{"compound": "a single Ti adatom at a B step (with a triangular microfacet) of Pt(111)", "method": "RPBE", "remark": "the same calculation in r2SCAN+rVV10 missed its lab check on metal adatoms; the adatom is metastable, as it's lower once it enters or rearranges the surface; the program warned about an electronic state", "adsorption energy at the step's foot, from the free atom (negative if bound) [eV]": -6.866}
{"compound": "a single Bi adatom at a close-packed step of Ir(100)", "method": "RPBE", "remark": "the same calculation in r2SCAN+rVV10 missed its lab check on metal adatoms", "adsorption energy at the step's foot, from the free atom (negative if bound) [eV]": -4.461}
{"compound": "isolated W adatom at the A-type step (square microfacet) of Cu(111)", "method": "RPBE", "remark": "the same calculation in r2SCAN+rVV10 missed its lab check on metal adatoms; the adatom is metastable, as it's lower once it enters or rearranges the surface", "adsorption energy at the step's foot, from the free atom (negative if bound) [eV]": -3.670}